Computed values

## Zn2HfSnO6 in R3
r2SCAN results
remark: without LO-TO splitting
highest-frequency Γ mode without LO–TO splitting: 660 cm⁻¹

## ZnPb₃S₃Se in R3m, #160
BEEF-vdW results
cell volume per atom: 26.9 Å³ per atom

## SiTe₂ (silicon ditelluride) in I-42d, #122, uniaxial strain ε = -0.8% along [001]
r²SCANh results
calculated E_gap: 1.83 eV

## Mg₂C₃ (dimagnesium tricarbide) in C2/m, #12
HSE06 results
cell volume per atom: 10.8 Å³ per atom